Calculated properties

| Compound | Method | Remark | Step-down hop rate per path at 25 °C [s⁻¹] | Step-down hop rate per path at 100 °C [s⁻¹] | Step-down hop rate per path at 250 °C [s⁻¹] | Step-down hop rate per path at 400 °C [s⁻¹] |
|---|---|---|---|---|---|---|
| isolated Zr adatom at the B-type step (triangular microfacet) on Cu(111) | transition-state theory on r²SCAN+rVV10 | this method missed its lab check on barriers; the adatom is metastable, as it's lower once it enters or rearranges the surface | 2.4e-05 | 0.058 | 410 | 56000 |